formula  symmetry  system  theory  remark  result
a Ga vacancy near the interface of pseudomorphic Al0.5Ga0.5N on GaN(0001)  -  1.6 Å into the GaN from interface 2, the N face, (000-1), of GaN against Al0.5Ga0.5N, at a site bonded to 4 N, Fermi level at the VBM of GaN, against α-Ga  r2SCAN  one site in one model; a broken-symmetry spin state; not checked against measurements  formation energy for a defect charge of +1 7.47 eV
IrF adsorbate on the Si-terminated (011) surface of IrSi (axis setting b < a < c) precovered with 5.1 F atoms per nm²  -  lateral cell area: 1.57 nm²  RPBE//rev-vdW-DF2  the same calculation in rev-vdW-DF2 missed its lab check on clean surfaces; the surface itself rearranges  formation energy, ΔE<sub>form</sub>, using solid Ir, HF gas and H<sub>2</sub> gas as references 1.06 eV; ΔE<sub>ads</sub> relative to the clean surface (positive = weaker adsorption) 0.41 eV
atomic nitrogen adsorbed on rhodium (111) with CO preadsorbed at 9.9 per nm²  -  lateral cell area: 1.01 nm²  r²SCAN+rVV10//rev-vdW-DF2  the same calculation in rev-vdW-DF2 missed its lab check on clean surfaces; the slab's lower magnetic state isn't used  formation energy relative to NH<sub>3</sub>(g) and H<sub>2</sub>(g) 1.05 eV; ΔE<sub>ads</sub> relative to the clean surface (positive = weaker adsorption) 0.70 eV
Ir(C2H4)2Cp adsorbed on Ir(211) precovered with 7.7 O per nm²  -  1.82 nm² cell  rev-vdW-DF2  this method missed its lab check on clean surfaces  formation energy (against Ir(C2H4)2Cp(g)) -1.96 eV
O interstitial in low-density amorphous InGaZnO<sub>4</sub> (5.53 g/cm³)  -  at a site where it rests at charge 0 as a peroxide ion, with O bonded to Zn at 2.06 Å, Ga at 2.28 Å, In at 2.38 Å, and O bonded to Zn at 2.01 Å, In at 2.19 Å, Fermi level at the conduction band minimum, against ½O2  DD-PBE0  a learned potential made the glass; not checked against measurements, and a related check on crystals missed; one site in one model  energy of formation for charge state 0 0.79 eV; energy of formation for charge state -2 -1.90 eV
Si vacancy near the Si<sub>4</sub>O<sub>5</sub>N<sub>2</sub>/Si(001) interface  -  in Si, d = 3.4 Å from interface 1, site CN = 4 (Si), E<sub>F</sub> − E<sub>V</sub>(Si) = 0, referenced to Si  HSE06  one site in one model; a nearby site is lower; a lower state of another sort isn't counted; not converged with the cell's size; not checked against measurements  formation energy for a defect charge of -2 6.19 eV
CH<sub>2</sub>OH on the TMM-covered Ru(0001) surface (2.9 TMM nm⁻²)  -  1.02 nm² cell, tmm: trimethylenemethane  rev-vdW-DF2  this method missed its lab check on clean surfaces  formation energy referenced to gas-phase CH<sub>4</sub>, H<sub>2</sub>O and H<sub>2</sub> 1.53 eV; ΔE<sub>ads</sub> relative to the clean surface (positive = weaker adsorption) 0.75 eV
hydrogen interstitial close to the amorphous HfO<sub>2</sub>/amorphous Al<sub>2</sub>O<sub>3</sub> interface  -  on the a-Al<sub>2</sub>O<sub>3</sub> side, 1.9 Å from interface 1, bonds: 1 O at charge +1, 2 Al at charge -1, Fermi level at the valence band maximum of a-HfO<sub>2</sub>, chemical potential from H<sub>2</sub> molecules  r2SCAN  one site in one model; not converged with the cell's size; not checked against measurements  formation energy for a defect charge of -1 3.67 eV
SiH2CH3 adsorbed on Si-terminated MnP-type RhSi(011) (axes b < a < c) precovered with 8.8 CH3 per nm²  -  1.58 nm² cell  rev-vdW-DF2  this method missed its lab check on clean surfaces; the layer rearranges into a lower form than its reference; the search may have missed a lower arrangement of the layer  formation energy referenced to gas-phase CH<sub>4</sub>, SiH<sub>4</sub> and H<sub>2</sub> -0.11 eV; ΔE<sub>ads</sub> relative to the clean surface (positive = weaker adsorption) 0.92 eV
interstitial O near the interface of SiO2 on Si0.5Ge0.5(001) strained to Si  -  2.4 Å into the amorphous SiO2 from interface 1, bonded to 2 Si at charge 0, bonded to 2 Si at charge -2, Fermi level at the VBM of Si0.5Ge0.5, against O2 molecules  r2SCAN  one site in one model; the defect moves or rebonds away from this site; its depth differs with its charge; not checked against measurements  formation energy for a defect charge of -1 0.73 eV
an O vacancy in amorphous In-Sn oxide (In:Sn = 5:1)  -  mean over 5 sites with 2 In + 1 Sn around the O site, Fermi level at the conduction band minimum, against ½O2  HSE06  a learned potential made the glass; not checked against measurements; some of its traps are shallow in r2SCAN, and may ionise in a larger cell; at some sites another trap is over 1 eV lower  energy of formation for charge state 0 3.02 eV
Co/Si-terminated CoSi<sub>2</sub>(110) with adsorbed SiH<sub>2</sub>N(CH<sub>3</sub>)<sub>2</sub>  -  -  rev-vdW-DF2  this method missed its lab check  formation energy referenced to gas-phase CH<sub>4</sub>, NH<sub>3</sub>, SiH<sub>4</sub> and H<sub>2</sub> 0.17 eV
F on O's site in amorphous In-Zn oxide (In:Zn = 1:3)  -  mean over sites, Fermi level at the conduction band minimum, against ½F2 and ½O2  DD-PBE0  a learned potential made the glass; not checked against measurements; some sites trap no further electrons  energy of formation for charge state +1 -0.91 eV
adsorbed cyclo[CH<sub>2</sub>CH<sub>2</sub>CHCHCH] on the Al-terminated Ni<sub>2</sub>Al<sub>3</sub>(10-11) surface  -  -  rev-vdW-DF2  this method missed its lab check  formation energy relative to CH<sub>4</sub>(g) and H<sub>2</sub>(g) 3.57 eV
CHCHCCHCHCHC–NiSi(010) adsorption system (nickel/silicon surface termination, Miller indices in the b < a < c setting)  -  -  r²SCAN+rVV10//rev-vdW-DF2  the same calculation in rev-vdW-DF2 missed its lab check; the surface itself rearranges  formation energy relative to CH<sub>4</sub>(g) and H<sub>2</sub>(g) 7.15 eV
Rh(CO) on the Al/Rh-terminated (110) surface of RhAl at an initial Al(CH<sub>3</sub>) coverage of 5.9 nm⁻²  -  lateral cell area: 1.01 nm²  rev-vdW-DF2  this method missed its lab check on clean surfaces  formation energy taking Rh(s), CH<sub>4</sub>(g), H<sub>2</sub>O(g) and H<sub>2</sub>(g) as the reference states -0.25 eV; ΔE<sub>ads</sub> relative to the clean surface (positive = weaker adsorption) -1.98 eV
Al/Ru-terminated RuAl(110) with adsorbed cyclo-C(CC)CCCHCH  -  -  r²SCAN+rVV10//rev-vdW-DF2  the same calculation in rev-vdW-DF2 missed its lab check; the slab's lower magnetic state isn't used  formation energy relative to CH<sub>4</sub>(g) and H<sub>2</sub>(g) 9.48 eV
Mo3Al  Pm-3n  neutral Mo vacancy  r2SCAN  not checked against measurements  formation energy referenced to bulk Mo 3.36 eV
interstitial H near the interface of Al2O3 on In-terminated InAs(001)  -  2.1 Å into the InAs from interface 2, the lower cation-terminated (001) face of InAs against Al2O3, bonded to 1 As at charge +1, bonded to 1 In at charge -1, Fermi level at the VBM of InAs, against H2 molecules  HISS  one site in one model; includes a wider rearrangement of the stack; not converged with the cell's size; not checked against measurements  formation energy for a defect charge of +1 -0.41 eV; formation energy for a defect charge of -1 1.20 eV
interstitial F in amorphous In-Zn oxide (In:Zn = 1:1)  -  at a site where it rests at charge -1 as a fluoride ion, with F bonded to Zn at 2.06 Å, In at 2.12 Å, Fermi level at the conduction band minimum, against ½F2  HISS  a learned potential made the glass; not checked against measurements; one site in one model; includes a lasting rearrangement of the glass  energy of formation for charge state -1 -3.99 eV
atomic H adsorbed on Ni-terminated δ-Ni2Si(100) (axes b < a < c) precovered with 11.5 H per nm²  -  lateral cell area: 1.05 nm²  rev-vdW-DF2  this method missed its lab check on clean surfaces  E<sub>f</sub> [reference species: H<sub>2</sub>(g)] 0.08 eV; ΔE<sub>ads</sub> relative to the clean surface (positive = weaker adsorption) 0.36 eV
Mo/N-terminated β-Mo<sub>2</sub>N(001) with adsorbed Mo(NH<sub>3</sub>)(PF<sub>3</sub>)<sub>4</sub>  -  -  r²SCAN+rVV10//rev-vdW-DF2  the same calculation in rev-vdW-DF2 missed its lab check; some starts fell apart, so it may be short-lived  formation energy E<sub>f</sub> with respect to solid molybdenum and gaseous HF, PH<sub>3</sub>, NH<sub>3</sub> and H<sub>2</sub> -11.08 eV
atomic H adsorbed on Si-terminated tetragonal MoSi2(112) precovered with 3.6 (Cp) per nm²  -  1.65 nm² cell  optB88-vdW//rev-vdW-DF2  the same calculation in rev-vdW-DF2 missed its lab check on clean surfaces; the search may have missed a lower arrangement of the layer  E<sub>f</sub> [reference species: H<sub>2</sub>(g)] -0.19 eV
O vacancy near the interface of HfO<sub>2</sub>/SiO<sub>2</sub> on Si(110)  -  1.2 Å into the amorphous SiO2 from interface 1, the upper (110) face of Si against SiO2, at a site bonded to 2 Si, Fermi level at the VBM of Si, against O2 molecules  r2SCAN  one site in one model; the defect moves or rebonds away from this site; not checked against measurements  formation energy for a defect charge of 0 5.25 eV